First-principles data

Er2YbS4 (Pnma, #62) / DFT-r2SCAN / C11 118 GPa / C12 42.4 GPa / C13 54.5 GPa / C22 152 GPa / C23 34.1 GPa / C33 121 GPa
MnPdS4 (Imma) / DFT-r2SCAN / C11 96.7 GPa / C12 22.0 GPa / C13 32.3 GPa / C22 87.7 GPa / C23 42.4 GPa / C33 74.8 GPa
Nd(NH2SO3)3·2H2O (P-1, #2) / r2SCAN+rVV10 / C11 64.7 GPa / C12 10.2 GPa / C13 21.0 GPa / C22 40.3 GPa / C23 23.2 GPa / C33 71.8 GPa
ZrNiGa2 (I4mm) / DFT-r2SCAN / C11 227 GPa / C12 95.4 GPa / C13 103 GPa / C33 231 GPa / C44 98.1 GPa / C66 81.4 GPa
C2H5Cu2N5O5S (P21/c) / r2SCAN+rVV10 / C44 26.7 GPa / C55 18.0 GPa / C66 14.1 GPa / C15 -14.5 GPa / C25 3.4 GPa / C35 -9.1 GPa
LaCuZnFeO6 (Pc, #7) / r2SCAN+U / C11 288 GPa / C12 116 GPa / C13 111 GPa / C22 272 GPa / C23 93.6 GPa / C33 116 GPa
C7H7N2O8Pr (P-1, #2) / r2SCAN+rVV10 / C44 15.2 GPa / C55 20.2 GPa / C66 13.7 GPa / C14 -1.5 GPa / C15 5.4 GPa / C16 -10.8 GPa
Y5Cu4Al (P4/mmm) / DFT-r2SCAN / C11 116 GPa / C12 49.3 GPa / C13 52.1 GPa / C33 112 GPa / C44 39.5 GPa / C66 43.9 GPa
CaMo2O4 (Pnma, #62) / r2SCAN+U / C11 265 GPa / C12 102 GPa / C13 113 GPa / C22 252 GPa / C23 127 GPa / C33 314 GPa
BaRhSi (P4/nmm) / r2SCAN+rVV10 / C11 114 GPa / C12 40.0 GPa / C13 14.3 GPa / C33 30.6 GPa / C44 8.9 GPa / C66 64.6 GPa
NbPd4Au (C2/m, #12) / DFT-r2SCAN / C44 52.9 GPa / C55 53.3 GPa / C66 62.4 GPa / C15 23.1 GPa / C25 -31.4 GPa / C35 -3.2 GPa
NaPt3B (P6/mmm, #191) / DFT-r2SCAN / C11 270 GPa / C12 130 GPa / C13 92.3 GPa / C33 405 GPa / C44 11.0 GPa
Ni2RhTe6 (P-31m, #162) / r2SCAN+rVV10 / C11 135 GPa / C12 55.2 GPa / C13 28.3 GPa / C33 52.2 GPa / C44 16.5 GPa / C15 6.2 GPa
Ag5Au (Cmmm, #65) / DFT-r2SCAN / C11 132 GPa / C12 97.9 GPa / C13 100 GPa / C22 132 GPa / C23 101 GPa / C33 132 GPa
Sm2ReO5 (P4/n, #85) / DFT-r2SCAN / C16 6.0 GPa
Nb5Al4 (P63/mcm, #193) / DFT-r2SCAN / C11 299 GPa / C12 96.1 GPa / C13 80.3 GPa / C33 306 GPa / C44 46.0 GPa
ordered Ta0.6875Nb0.3125 (Pm, #6) / DFT-r2SCAN / C11 269 GPa / C12 156 GPa / C13 157 GPa / C22 272 GPa / C23 158 GPa / C33 269 GPa
RuPd4Pt5 (P4/mmm, #123) / DFT-r2SCAN / C11 372 GPa / C12 153 GPa / C13 193 GPa / C33 298 GPa / C44 84.5 GPa / C66 59.2 GPa
Ba3Fe2Ge4O14 (C2, #5) / r2SCAN+U / C44 50.1 GPa / C55 47.7 GPa / C66 30.3 GPa / C15 6.5 GPa / C25 -21.7 GPa / C35 3.0 GPa
Ti8NbMo2 (C2/m, #12) / DFT-r2SCAN / C46 -1.6 GPa
ScPt2Si3 (C2/m) / DFT-r2SCAN / C46 -3.6 GPa
CaSn2S5 (Pmmn, #59) / r2SCAN+rVV10 (remark: elastically unstable) / C44 -0.9 GPa / C55 8.0 GPa / C66 11.7 GPa
TiFe4Al (F-43m, #216) / DFT-r2SCAN / C11 253 GPa / C12 106 GPa / C44 106 GPa
D0a TiCu3 / DFT-r2SCAN / C11 292 GPa / C12 99.4 GPa / C13 81.9 GPa / C22 228 GPa / C23 147 GPa / C33 255 GPa
BaLaZn10 (Pmmm) / DFT-r2SCAN / C44 20.4 GPa / C55 44.4 GPa / C66 46.0 GPa
CuPSe3 (C2/m) / r2SCAN+rVV10 / C44 5.6 GPa / C55 5.4 GPa / C66 23.8 GPa / C15 3.2 GPa / C25 -1.7 GPa / C35 0.3 GPa
AgHgPS4 (Pc, #7) / DFT-r2SCAN / C44 16.3 GPa / C55 16.9 GPa / C66 12.7 GPa / C15 3.8 GPa / C25 -2.0 GPa / C35 -2.1 GPa
Sr2Au3Sn6 (P-62m, #189) / DFT-r2SCAN / C11 86.7 GPa / C12 51.4 GPa / C13 41.8 GPa / C33 90.4 GPa / C44 11.3 GPa
Co2GeF8 (P-1) / r2SCAN+U / C24 -1.5 GPa / C25 9.4 GPa / C26 11.1 GPa / C34 -32.9 GPa / C35 1.7 GPa / C36 7.3 GPa
HfCu4Ag (F-43m, #216) / DFT-r2SCAN / C11 245 GPa / C12 116 GPa / C44 79.7 GPa
ordered Hf0.5Zr0.5CuSn2 (P4mm, #99) / DFT-r2SCAN / C11 162 GPa / C12 78.5 GPa / C13 76.9 GPa / C33 141 GPa / C44 43.9 GPa / C66 66.8 GPa
KFeCr2O8 (C2/m, #12) / r2SCAN+U / C11 46.7 GPa / C12 25.6 GPa / C13 9.2 GPa / C22 130 GPa / C23 26.9 GPa / C33 45.9 GPa